With LDA, we obtain for tetragonal ScAlN₂ (P4/mmm) (biaxially strained by +1% in the (110) plane) (remark: doubtful) an average high-frequency dielectric constant of 9.890.
Calculations on tetragonal GaAl₂SbAs₂ (I4̄m2) (external pressure of 6 GPa) with PBE (remark: doubtful) yield an average high-frequency dielectric constant of 11.46 and a polarization-averaged long-wavelength refractive index of 3.385.
Calculations on cubic K₂BiNbO₆ (Fm3̄m) (at the lattice parameters of K₂TaNbO₆) with PBEsol (remark: doubtful) yield an average high-frequency dielectric constant of 5.496 and a polarization-averaged long-wavelength refractive index of 2.344.
Calculations on hexagonal MoSeTe (P6₃mc) (biaxially strained by +1% in the (0001) plane) with PBE+D3(BJ) (remark: doubtful) yield an average high-frequency dielectric constant of 16.58 and a polarization-averaged long-wavelength refractive index of 4.072.
Calculations on trigonal TiSiC₂ (P3m1) (biaxially strained by -1% in the (0001) plane) with PBEsol (remark: doubtful) yield an average high-frequency dielectric constant of 12.96 and a polarization-averaged long-wavelength refractive index of 3.600.
Experimentally, unstrained AlN (P63mc) has an electronic permittivity of 4.6 and a refractive index of 2.15 (infrared). With PBEsol, we obtain for layered hexagonal AlN (P6₃/mmc) (uniaxial strain ε = -1.2% along [0001]) an average high-frequency dielectric constant of 4.654, a polarization-averaged long-wavelength refractive index of 2.157 and an extraordinary minus ordinary refractive index of 0.092.
Calculations on Cd3ZnS4 (P-43m) (+1% biaxial strain in the (001) plane) with revPBE+U yield an average high-frequency dielectric constant of 5.840.
Calculations on rhombohedral Cu₃TeS₃Cl (R3m) (biaxially strained by +0.5% in the (112̄0) plane) with PBE (remark: doubtful) yield an average high-frequency dielectric constant of 10.24 and a polarization-averaged long-wavelength refractive index of 3.199.